Calculations on tin on the bismuth site (Sn_{Bi}) in Bi1 In1 S2 Te1 (space group P21/m) with r²SCAN+rVV10 with HSE06 band edges (remark: further charges may be stable) yield a 300 K emission peak width (FWHM) for capture of a CBM electron by the 0 charge state of 0.30 eV.
Calculations on the (10-2) facet of As3 Bi1 S6 (space group P21/m) (Bi-terminated, with S beneath, from the bulk band edges) with r²SCAN+rVV10 yield a conduction band minimum below the vacuum level of 4.36 eV.
With r²SCAN with HSE06 band edges, we obtain for N on S's site in AgGaSiS4 (space group I-4) (in the growth that favours it most) (remark: further charges may be stable) a defect formation energy of the +2 charge state for EF at the valence band edge of 3.29 eV, a defect formation energy of the +1 charge state for EF at the valence band edge of 3.71 eV, a defect formation energy of the 0 charge state for EF at the valence band edge of 2.89 eV and a defect formation energy of the -1 charge state for EF at the valence band edge of 3.84 eV.
With HSE06, we obtain for the (110) surface of AlF3 (space group Pm-3m) (ending in half a plane of F over AlF, from the bulk band edges) an E_vac − E_VBM of 14.19 eV.
With r²SCAN, we obtain for dilute tantalum on the yttrium site (Ta_{Y}) in tetragonal YC2 (space group I4/mmm) (remark: with a chemical potential of -1.24 eV for the replaced atom) a heat of solution ΔH_sol from the pure element of 1.91 eV.
With r²SCAN+U, we obtain for the (10-1) facet of Fe1 O6 Sr2 Ta1 (space group P21/c) (terminated by 2 O, with O beneath) a site-projected magnetic moment of the outermost Fe atoms of 3.66 μ_B.
Calculations on an interstitial copper atom paired with zinc on the aluminum site (Cu_{i}–Zn_{Al}) in alpha-Al2O3 (space group R-3c) with HSE06 (remark: Zn_Al–Cu_i can rearrange into a lower defect) yield a complex binding energy for Zn_{Al}⁻ + Cu_{i}²⁺ -> (Zn_{Al}-Cu_{i})⁺ (positive = bound) of 1.14 eV and a complex binding energy for Zn_{Al}⁻ + Cu_{i}⁺ -> (Zn_{Al}-Cu_{i})⁰ (positive = bound) of 0.76 eV.
With r²SCAN, we obtain for an interstitial hydrogen atom paired with iron on the gallium site (H_{i}–Fe_{Ga}) in α-GaN a complex binding energy for Fe_{Ga}⁰ + H_{i}⁺ -> (Fe_{Ga}-H_{i})⁺ (positive = bound) of 0.29 eV and a complex binding energy for Fe_{Ga}⁻ + H_{i}⁺ -> (Fe_{Ga}-H_{i})⁰ (positive = bound) of 1.77 eV.
With HSE06, we obtain for the (11-20) facet of In7 Se10 (space group R32) (Se-terminated, with 2 Se beneath, from the bulk band edges) an E_vac − E_VBM of 6.28 eV.
Calculations on interstitial Li in Li7TaO6 (space group R3) with r²SCAN with HSE06 band edges (remark: further charges may be stable) yield a full width at half maximum of the emission band at room temperature for hole capture at charge 0 of 0.78 eV.
Calculations on the (1110) facet of Cd2 Hg2 Te5 Zn1 (space group I-4m2) (Cd2 Hg2 Te5 Zn1-terminated, with Cd2 Hg2 Te5 Zn1 beneath, from the bulk band edges) with HSE06 yield an E_vac − E_VBM of 5.41 eV.
Calculations on a statistically disordered mixed crystal of HfxZr1−xSe3 (x = 0.35) (space group P21/m) with HSE06 yield a bandgap to the lowest conduction state at the zone-edge wave vector (0.5, 0, −0.5) of 1.08 eV and a bandgap to the lowest conduction state at the zone-edge wave vector (0, 0, 0.5) of 1.31 eV.
With r²SCAN, we obtain for a statistically disordered mixed crystal of Nb3Sn0.75Rh0.25 (space group Pm-3n) an energy of mixing of 12.0 meV/atom, a symmetric Margules parameter W of 0.257 eV per shared site, a net spin magnetic moment per atom of 0.00 μB per atom, a mass density of 8.96 g/cm3 and a relative volume deviation from Vegard's law of -0.1 %.
With r²SCAN, we obtain for the (10-11) facet of H3 Sm1 (space group P-3c1) (terminated by 2 H, with H and Sm beneath) a specific surface energy of 1.07 J m-2.
Calculations on the (010) facet of Rb2 Se3 (space group Cmc21) (Se-terminated, with 2 Se beneath) with r²SCAN+rVV10 yield an occupied surface-state energy relative to the VBM of 0.49 eV and a direction-averaged surface stress (tensile positive) of 0.0 N/m.
With r²SCAN with HSE06 band edges, we obtain for chlorine on the selenium site (Cl_{Se}) in pyrite-type MgSe2 (at the defect's most favorable μ limit) (remark: further charges may be stable) a formation energy with the Fermi level at midgap of 1.14 eV.
Calculations on the (110) surface of gamma-Au5Zn8 (space group I-43m) (ending in Au4Zn4 over Zn and, on the other side, ending in Zn over 2 Zn) with r²SCAN yield a mean E_surf of 0.97 J m-2 and an average of the principal surface stresses (mean of both faces, tension positive) of 2.3 N/m.
Calculations on the (101) surface of MgMnGe (space group P4/nmm) (ending in Mg over Mn) with r²SCAN yield a site-projected magnetic moment of the outermost Mn atoms of 3.93 μ_B.
Calculations on the (110) surface of Ca2Fe7O11 (space group C2/m) (ending in O over Ca and, on the other side, ending in Ca over FeO) with r²SCAN yield a mean E_surf of 1.24 J m-2, an occupied surface-state energy relative to the VBM of 0.12 eV and an average of the principal surface stresses (mean of both faces, tension positive) of 0.6 N/m.
Calculations on a statistically disordered mixed crystal of SnxZr1−xSe2 (x = 0.242) (space group P-3m1) with HSE06 yield a theoretical SOC-corrected band gap of 0.72 eV.
Calculations on N on S's site in pyrite-type CdS2 (space group Pa-3) with HSE06 yield a transition level ε(+/−) measured from the VBM of 0.18 eV and a transition level ε(+/−) measured down from the CBM of 2.02 eV.
Calculations on magnesium on the zirconium site (Mg_{Zr}) in ordered Hf0.5Zr0.5O2 (space group P21) (at the defect's most favorable μ limit) with r²SCAN with HSE06 band edges (remark: further charges may be stable) yield a formation energy with the Fermi level at midgap of -0.20 eV.
Calculations on manganese on the zinc site (Mn_{Zn}) in Ba3 N2 O1 Zn1 (space group P4/mmm) with r²SCAN with HSE06 band edges (remark: further charges may be stable) yield a full width at half maximum of the emission band at room temperature for hole capture at charge 0 of 0.33 eV.
Calculations on an interstitial hydrogen atom (H_{i}) in Ba3 Cd1 O9 Ta2 (space group P-3m1) with r²SCAN with HSE06 band edges yield a transition level ε(+/−) measured from the VBM of 3.97 eV and a transition level ε(+/−) measured down from the CBM of 1.13 eV.